Computed values

low-cristobalite SiO$_2$(101) (single-silanol coverage: 4.9 nm⁻²), band of the symmetric Si-C stretch of CH3 bonded to Si (mixed with the symmetric Si-O stretch of O bonded to two Si; motion of the slab's own bonds; one mode per cell) at the reacting site after the step O-H* + SiMe3Cl → O-SiMe2Cl* + CH4, A$_{cell}$ = 1.6 nm²
functional: DFT-PBEsol
remark: not checked against measurements; the product may have lower forms; less sure, as it couples to atoms that were held; rough, from few k-points
total in-plane IR intensity per cell (both components added): 23 km/mol

pristine Ru(0001), band of the up-and-down vibration of H bonded to three Ru (one mode per cell) at the reacting site after the step OMe* → H2C=O* + H* (earlier: OMe is adsorbed alone), A$_{cell}$ = 1.0 nm²
functional: r2SCAN+rVV10
remark: not checked against measurements; the product may have lower forms
surface-normal component of the infrared intensity per cell: 0.1 km/mol

pristine Mo(110), band of the N-C stretch of CH2 bonded to two Mo and N (mixed with the N-C stretch of CH3 bonded to N; one mode per cell) at the reacting site after the step NMe2* → MeN=CH2* + H* (earlier: NMe2 is adsorbed alone), A$_{cell}$ = 1.1 nm²
functional: r2SCAN+rVV10
remark: not checked against measurements; the product may have lower forms
surface-normal component of the infrared intensity per cell: 2.7 km/mol

clean SnO$_2$(110) (rutile), band of the antisymmetric Sn-O stretch of O bonded to Mo and three Sn (mixed with the Sn-O stretch of O bonded to Mo and Sn; the lower in wavenumber of 2 such; one mode per cell) at the reacting site after the step MoO2Cl2 → MoO2Cl* + Cl*, A$_{cell}$ = 1.3 nm²
functional: rev-vdW-DF2
remark: not checked against measurements; the product may have lower forms
surface-normal component of the infrared intensity per cell: 0.2 km/mol

hydroxylated m-HfO$_2$(001) with 7.6 bridging OH/nm², band of the bend of OH bonded to two Hf (the highest in wavenumber of 3 such; one mode per cell) at the reacting site before the step O-H* + O-HfCl3* → (O)2HfCl2* + HCl (earlier: HfCl4 binds at O-H and loses Cl as HCl; one surface proton had also moved), A$_{cell}$ = 1.1 nm²
functional: DFT-PBEsol
remark: not checked against measurements
surface-normal component of the infrared intensity per cell: 0.0 km/mol

β-Si3N4(0001) with 6.0 NH2 and 6.0 NH per nm², band of the bend of NH bonded to two Si (the lower in wavenumber of 2 such; one mode per cell) at the reacting site before the step N-HfCl(NH2)2* + NH3 → N-Hf(NH2)3* + HCl (earlier: HfCl4 binds at N-H and loses Cl as HCl, then NH3 replaces the grafted group's Cl with NH2, releasing HCl (twice)), 1.5 nm² cell
functional: DFT-PBEsol
remark: not checked against measurements; less sure, as it couples to atoms that were held
surface-normal component of the infrared intensity per cell: 3.6 km/mol

Ge(111), with one H on each top Ge atom, band of the skeletal bend at Hf bonded to Ge and three N (mixed with the skeletal bend at N bonded to two C and Hf; torsion of CH3 bonded to N; one mode per cell) at the reacting site after the step Ge-H* + Hf(NMe2)4 → Ge-Hf(NMe2)3* + HNMe2, 1.2 nm² cell
functional: rev-vdW-DF2
remark: not checked against measurements; the product may have lower forms
surface-normal component of the infrared intensity per cell: 7.4 km/mol

amorphous InGaZnO$_4$ with 6.9 OH/nm², band of the Zr-Cl stretch of Cl bonded to Zr (one mode per cell) at the reacting site after the step O-ZrCl3* + H2O → O-ZrCl2(OH)* + HCl (earlier: ZrCl4 binds at O-H and loses Cl as HCl), A$_{cell}$ = 1.2 nm²
functional: rev-vdW-DF2
remark: not checked against measurements; one small patch, and a learned potential made the glass; other bonds also changed, which the equation doesn't show; the product may have lower forms
surface-normal component of the infrared intensity per cell: 16 km/mol